DFT results

crystal  space group  functional  magnetic moment [μB/atom]
LuMn4B3O10  Cm  PBE+U  0.0